{"compound": "ordered PbTe₀.₂₅Se₀.₂₅S₀.₅", "space_group": "Fmm2", "method": "PBEsol", "volume [Å³/atom]": 31}